Simulation summary

BiTa(P2O7)2 (space group #14) | r2SCAN | electrons per atom (filled shells, P 3p) 1.1 | band centre from the valence band top (filled shells, P 3p) -5.75 eV | electrons per atom (filled shells, O 2p) 5.0 | band centre from the valence band top (filled shells, O 2p) -3.29 eV